First-principles data

a Si vacancy near the interface of SiO2 on 4H-SiC(1-100) (5.6 Å into the 4H-SiC from interface 2, at a site bonded to 4 C) was studied in r2SCAN meta-GGA (remark: one site in one model; the defect moves or rebonds away from this site; the same calculation in HSE06 missed its lab check), where its +2/+1 CTL referenced to the 4H-SiC VBM equals 0.90 eV and its +1/-1 CTL referenced to the 4H-SiC VBM equals 1.43 eV.